First-principles data

rhombohedral Y8Si3PS4 [R-3m, #166]; r2SCAN; abs. cross section per particle volume (small sphere in water, 400–700 nm) 17 μm²/μm³; abs. cross section per particle volume (small sphere in water, 700–1350 nm) 6.9 μm²/μm³
Y2HfAg [P4/mmm]; r2SCAN; single-crystal elastic constant C11 120 GPa; single-crystal elastic constant C12 25.6 GPa; single-crystal elastic constant C13 55.7 GPa; single-crystal elastic constant C33 98.5 GPa; single-crystal elastic constant C44 46.0 GPa; single-crystal elastic constant C66 20.3 GPa
Rb2K2ZnSb2 [R-3m]; r2SCAN+rVV10 shifted to the HSE06 gap; refractive index in the long-wavelength limit 2.33; high-frequency dielectric constant ε∞ 5.42; index of refraction n for 589 nm light 2.96; long-wavelength birefringence 0.568; birefringence at 589 nm 1.023; optical absorption edge at 1 μm⁻¹ (direct transitions only) 2.09 eV
tetragonal AlRhSc2 [P4/mmm, #123]; r2SCAN; abs. cross section per particle volume (small sphere in water, 400–700 nm) 16 μm²/μm³; abs. cross section per particle volume (small sphere in water, 700–1350 nm) 5.6 μm²/μm³
tetragonal Re3Nd2Si5 [P4/mnc, #128]; r2SCAN; optical dielectric constant (real part, 633 nm) 8.2; ε″(633 nm) 16
monoclinic PbB2Br8 [C2/c, #15]; r2SCAN+rVV10; mean net atomic charge of Pb from Bader analysis 1.23 e; mean net atomic charge of B from Bader analysis 1.51 e; mean net atomic charge of Br from Bader analysis -0.53 e
BaHfAu2Ga2 [P-6m2]; r2SCAN; abs. cross section per particle volume (small sphere in water, 400–700 nm) 15 μm²/μm³; abs. cross section per particle volume (small sphere in water, 700–1350 nm) 4.2 μm²/μm³
tetragonal Pt3IrSr2Sb4 [P-4m2, #115]; r2SCAN; EFG tensor eigenvalue Vzz for Sr -0.59 ×10²¹ V/m²; EFG asymmetry parameter η at the Sr site 0.47; magnitude of the Sr quadrupole coupling constant 4.36 MHz; highest Sr NQR frequency 0.714 MHz
K2PuBr2Cl4 [C2/m]; r2SCAN+rVV10 shifted to the HSE06 gap; refractive index in the long-wavelength limit 1.78; high-frequency dielectric constant ε∞ 3.15; index of refraction n for 589 nm light 1.83; long-wavelength birefringence 0.080; birefringence at 589 nm 0.109; optical absorption edge at 1 μm⁻¹ (direct transitions only) 2.62 eV
cubic AlV2Nb [Fm-3m, #225]; r2SCAN shifted to the HSE06 gap; coefficient of direct absorption for 589 nm light 69 per μm; ideal solar cell efficiency for a 0.5 μm thick absorber with direct absorption only 31.4 %
C17H13CuN3O6 [C2]; r2SCAN+rVV10; distance between the nearest nitrogen and copper atoms 1.98 Å
C15H11NO4 [P-1]; r2SCAN+rVV10; E(VB) − E(VB−1) 0.30 eV